First-principles data

ordered Ba$_{0.5}$Sr$_{0.5}$ZrO$_{3}$ [No. 121]
functional: mBJ
remark: doubtful
hole conductivity effective mass (directional harmonic mean): 2.721 m0

alpha-CdSO4 [Pmn21], (100) surface, 16.4 Å film
functional: PBE+D3(BJ)
remark: doubtful: it includes the strain energy of another functional's geometry
surface energy: 0.6 J/m²

ordered In$_{0.75}$Ga$_{0.25}$P [No. 215]
functional: PET-MAD-S 1.6 (machine-learned potential)
heat of formation: -0.4 eV/atom

CoFe3 [P4/mmm], (110) surface, 4.0 Å film
functional: MACE-MPA-0 (machine-learned potential)
surface energy: 2.3 J/m²

K3Ta2NbO9 [P4/mmm], Cl substituting for O (site 2 of 4), 1 in 36
functional: DFT-PBEsol
length of lattice vector a: 3.978 Å
c: 12.24 Å
mean distance between the dopant and its 2 nearest neighbours: 2.400 Å
change in average atomic volume: 1.905 %

Nb$_{2}$TaCN$_{2}$ [No. 44]
functional: PET-MAD-S 1.6 (machine-learned potential)
heat of formation: -1.0 eV/atom

SnCu$_{3}$(0001) [No. 194], 6.3 Å film
functional: DFT (LDA)
avg. NN distance r$_{NN}$: 2.583 Å
vertical distance between the film's topmost and bottommost nuclei: 4.581 Å
closest atom–atom distance: 2.545 Å

wurtzite CdSe [P63mc]
functional: HSE06@PBE
computed smallest direct gap: 1.461 eV
experimental value: band gap = 1.74 eV (hexagonal)

BiNb(110) [No. 109], 4.1 Å film
functional: DFT-PBE
surface energy: 0.9 J/m²

Ga$_{6}$InAs$_{2}$Sb$_{5}$ [No. 160], neutral antimony antisite on the arsenic site (SbAs) (next to 1 Ga and 3 In), 42-atom cell
functional: DFT (r2SCAN)
mean radial shift ⟨Δr⟩ of the defect's first neighbours (negative if inward): 0.136 Å
displacement d$_{max}$ of the most displaced host atom: 0.144 Å

ordered In$_{0.25}$Ga$_{0.75}$Se$_{0.5}$S$_{0.5}$ [No. 156], neutral sulfur antisite on the indium site (SIn), 32-atom cell
functional: vdW-DF2
net spin magnetization integrated over the cell: 1 μB
largest single-site spin moment (m$_{max}$): 0.497 μB

Al$_{2}$AgCo, (110) film, about 8 Å thick (on the ordered crystal's own axes), with Ru for the outermost Al
functional: DFT-PBEsol
remark: doubtful
electronic density of states near the Fermi level (within about 0.2 eV): 0.928 states/eV per atom
spin polarisation in the vicinity of the Fermi level: -31.06 %

Ge3C2S2 [P3], Cl substituting for S (3-fold site), 1 in 8
functional: DFT (r2SCAN)
electronic density of states near the Fermi level (within about 0.4 eV): 0.209 states/eV per atom

InGaP2N4O2 [P1]
functional: WC
remark: doubtful: it includes the strain energy of another functional's geometry
heat of formation: -0.7 eV/atom

ordered In$_{0.2}$Al$_{0.8}$P$_{0.6}$As$_{0.4}$(11$\bar{2}$0) [No. 160], 8.0 Å film
functional: PBE+D3(BJ)
computed smallest direct gap: 1.548 eV

GaIn$_{2}$P$_{3}$ [No. 156], magnesium incorporated on the indium sublattice (MgIn) (site 2 of 2), 1 in 8
functional: PET-OMat-S (machine-learned potential)
substitutional energy: -0.1 eV

TaGe2 [Fddd], (001) surface, 4.4 Å film
functional: DFT-PBEsol
computed bandgap: 0.0 eV
experimental value: bulk TaGe2 (phase not stated): band gap = 0 eV (metallic, no gap)

Al$_{2}$NiPt(100) [No. 31], 6.2 Å film
functional: DFT-PBE
surface energy: 1.6 J/m²

ordered CdS$_{0.5}$Se$_{0.5}$ [No. 156]
functional: HSE06@PBE
computed smallest direct gap: 1.611 eV

wurtzite InP [P63mc], (10-10) surface, 14.6 Å film
functional: DFT (LDA)
conduction band minimum below the vacuum level: 4.3 eV
experimental value: InP (zincblende, F-43m): electron affinity = 4.35 eV (300 K)

ordered Sn$_{0.5}$Ge$_{0.5}$Se [No. 11], sheet, 2 layers
functional: DFT (LDA)
IP: 4.9 eV

HfTiGa4 [I-4m2], Hg substituting for Ga (next to 6 Ga, 2 Hf and 4 Ti), 1 in 16
functional: DFT-PBE
electronic density of states near the Fermi level (within about 0.4 eV): 0.366 states/eV per atom

AgCsF$_{3}$ [No. 140]
functional: MS2
computed bandgap: 0.0 eV

TiTa$_{2}$C$_{3}$(100) [No. 12], 13.2 Å film
functional: PET-OMat-S (machine-learned potential)
surface energy: 1.4 J/m²

FeCu$_{3}$Sb$_{2}$ [No. 99]
functional: DFT-PBE
electronic density of states near the Fermi level (within about 0.4 eV): 0.594 states/eV per atom
spin polarisation in the vicinity of the Fermi level: -43.34 %
largest single-site spin moment (m$_{max}$): 2.592 μB

MnP (manganese phosphide) [No. 62], (001) slab, 5.8 Å film
functional: DFT-PBEsol
avg. NN distance r$_{NN}$: 2.260 Å
vertical distance between the film's topmost and bottommost nuclei: 5.106 Å
closest atom–atom distance: 2.234 Å

ordered In$_{0.25}$Ga$_{0.75}$P(010) [No. 8], 5.9 Å film
functional: DFT-PBEsol
surface energy: 0.8 J/m²

Pt$_{3}$TeSe$_{5}$ [No. 156]
functional: PBE+D3(BJ)
length of lattice vector a: 3.826 Å
c: 14.51 Å

NiAs-type palladium antimonide, zinc incorporated on the palladium sublattice (ZnPd), 1 in 16
functional: DFT-PBEsol
electronic density of states near the Fermi level (within about 0.4 eV): 0.453 states/eV per atom

ordered Ni$_{2}$Ge$_{0.5}$Si$_{0.5}$, (010) film, about 10 Å thick (on the ordered crystal's own axes), with Pt for the outermost Ge
functional: DFT (r2SCAN)
electronic density of states near the Fermi level (within about 0.2 eV): 0.685 states/eV per atom

VNiP [F-43m], (110) surface, 3.8 Å film
functional: DFT-PBEsol
workfunction: 4.4 eV

ordered SnS$_{1.4}$Se$_{0.6}$ [No. 156]
functional: PBE+D3(BJ)
heat of formation: -0.5 eV/atom